| formula | functional | r(B···H) of the scissile bond in the transition structure [Å] | modulus of the imaginary harmonic frequency of the transition structure on a rigid slab [1/cm] | Q_ads^TS (Bader, net) [e] | change in forward activation energy on including zero-point energy [eV] |
|---|---|---|---|---|---|
| BH2* → BH* + H* on Mo(111) | rev-vdW-DF2 | 1.82 | 560 | -0.96 | -0.09 |